Ga<sub>4</sub>GeN<sub>6</sub>Zn (No. 8), Ge<sub>N</sub> (q = 0) (site 3 of 4), supercell size: 36 atoms | r2SCAN | net spin moment of the cell: 1 μB | largest spin moment on one atom: 0.224 μB
RhSnTe (No. 14) | PBEsol | lowest optical phonon at the zone centre (negative if imaginary): 62.37 cm⁻¹
ZrFeNi4 (F-43m), Cu substituting for Ni, 1 in 16 | PBEsol+DMFT | largest lasting moment of a d shell in the paramagnet: 2.601 μB | largest instantaneous moment of a d shell: 2.764 μB
Cu<sub>2</sub>InSSe<sub>2</sub>(010) surface (No. 9), d<sub>slab</sub> = 11.7 Å | HSE12s (remark: doubtful: it includes the strain energy of another functional's geometry) | surface energy: 0.47 J/m²
Pd3InAs (P1), Ag substituting for In (site 1 of 2), 1 in 6 | rev-vdW-DF2 (remark: doubtful: it includes the strain energy of another functional's geometry) | substitution energy: 1.15 eV
Mn<sub>3</sub>NPt (No. 115), O<sub>i</sub> (q = 0), supercell size: 40 atoms | r2SCAN | density of states within about 0.4 eV of the Fermi level: 0.417 states/eV per atom | spin polarisation near the Fermi level: 3.68 % | net spin moment of the cell: 1.484 μB | largest spin moment on one atom: 3.598 μB
ordered Cd0.8Mg0.2Se0.1S0.1Te0.8 (P1) | PBEsol | formation energy: -0.50 eV per atom
InTe (I4/mcm), Gd substituting for In (4-fold site), 1 in 16 | PBEsol | theoretical gap between filled and empty levels: 0.000 eV
Hf<sub>7</sub>N<sub>8</sub>Zr (No. 2), S<sub>N</sub> (site 3 of 4), 1 out of 16 | MACE-MPA-0 (machine-learned potential) | substitution energy: 2.36 eV
Cr<sub>3</sub>V (No. 123), Mo<sub>V</sub>, 1 out of 8 | r2SCAN | lattice constant a: 4.058 Å | lattice constant c: 2.869 Å | mean distance from the doped site to its 8 nearest neighbours: 2.504 Å | change in volume per atom: 0.874 %
Ir<sub>5</sub>NbTa<sub>4</sub>(101) surface (No. 123), d<sub>slab</sub> = 11.3 Å | vdW-DF-cx | density of states within about 0.2 eV of the Fermi level: 0.776 states/eV per atom
Ge3C, (11-20) film, about 7 Å thick ({110} on the underlying cubic axes) | r2SCAN | density of states within about 0.2 eV of the Fermi level: 0.372 states/eV per atom
Se<sub>3</sub>TeZr<sub>2</sub> (No. 9), 2D sheet, 1L nanosheet | r²SCAN+rVV10 (remark: doubtful: it includes the strain energy of another functional's geometry) | formation energy: -1.36 eV per atom
C<sub>4</sub>Nb<sub>2</sub>Ti<sub>3</sub> (No. 12) | PET-OMat-S (machine-learned potential) (remark: without LO-TO splitting) | highest zone-center phonon: 683 cm⁻¹
CuSiO3 (P21/m), Ni substituting for Cu, 1 in 6 | r²SCAN+rVV10 (remark: not the ground state; doubtful: the run may have ended in a false, metastable or unconverged electronic or spin state) | net spin moment of the cell: 5 μB | largest spin moment on one atom: 0.696 μB
Ag<sub>2</sub>Cu<sub>5</sub>(100) surface (No. 139), d<sub>slab</sub> = 4.1 Å | HSE06 (remark: doubtful: it includes the strain energy of another functional's geometry) | surface energy: 1.22 J/m²
GaIn<sub>3</sub>La<sub>3</sub>Zn<sub>8</sub> (No. 2), mid pair | HSE12 (remark: doubtful: it includes the strain energy of another functional's geometry) | interaction energy of the pair (negative for attraction): 0.050 eV
CsRbCd2Sb2 (P4mm) | MACE-MPA-0 (machine-learned potential) | shear modulus (Hill average): 8.64 GPa | Young's modulus (Hill average): 22.20 GPa | elastic constant C11: 33.26 GPa | elastic constant C12: 10.35 GPa | elastic constant C13: 11.52 GPa | elastic constant C33: 23.20 GPa
Ta2VNi6Zn3 (Cmmm) | r2SCAN | formation energy: -0.23 eV per atom
FeLa<sub>2</sub>O<sub>6</sub>Pd(11-20) surface (No. 148), d<sub>slab</sub> = 8.5 Å | r²SCAN+rVV10 (remark: not the ground state) | largest spin moment on one atom: 3.319 μB
Co<sub>4</sub>PtTi (No. 216) | LDA | density of states within about 0.4 eV of the Fermi level: 1.428 states/eV per atom | spin polarisation near the Fermi level: -56.88 % | largest spin moment on one atom: 1.367 μB
CsCuNa<sub>2</sub>O<sub>2</sub> (No. 139), V<sub>Na</sub> (q = 0), supercell size: 30 atoms | r2SCAN | theoretical widest gap near the Fermi level: 2.326 eV | theoretical gap between filled and empty levels: 0.000 eV
thortveitite-type scandium pyrosilicate, Pd<sub>Sc</sub>, 1 out of 8 | PBEsol | net spin moment of the cell: 1 μB | largest spin moment on one atom: 0.574 μB
CaIr<sub>2</sub>ScTa(100) surface (No. 119), d<sub>slab</sub> = 4.3 Å | PBEsol | surface energy: 1.57 J/m²